DFT-r2SCAN gives an O atom (bonded to 2 In and 2 Ga; 3.86 Å from the defect) at an O vacancy (charge 0; the missing O was bonded to 2 In, 1 Ga and 1 Zn; nearest metals Ga at 1.4 Å, Zn at 1.6 Å, In at 2.5 Å, In at 2.9 Å and Ga at 3.1 Å) in low-density a-InGaZnO<sub>4</sub> (ρ = 5.53 g/cm³) (remark: not checked against measurements; a learned potential made the glass; with the core hole its sign may differ) an O 1s BE shift (initial state only) vs. mean O BE of the defect-free film of 0.06 eV and an O 1s binding energy shift in the initial-state approximation, relative to the same atom without the defect of -0.01 eV.
transition-state theory on r2SCAN+rVV10 predicts that one N2 molecule in amorphous SiO2 (remark: not checked against measurements; a learned potential made the glass; uncertain by an order of magnitude or more) has a dilute-gas permeability at 25 °C (log10 of the value in mol/(m s Pa), median of 5 cells) of -29.5.